r2SCAN+D3(BJ) run on CsTiTe2 (C2/c) (remark: doubtful: it includes the strain energy of another functional's geometry) finished: E_f = -1.07 eV per atom
optB86b-vdW run on ZnCo2Ge (No. 123), (110) surface plane, 6.0 Å thick finished: computed bandgap energy = 0.00 eV
DFT (PBEsol) run on Ga2Pd6Sc (No. 12), (010) surface plane, 9.0 Å thick finished: computed bandgap energy = 0.00 eV
HISS run on Pt2FeZr5 (No. 55), (010) surface plane, 10.3 Å thick finished: computed bandgap energy = 0.00 eV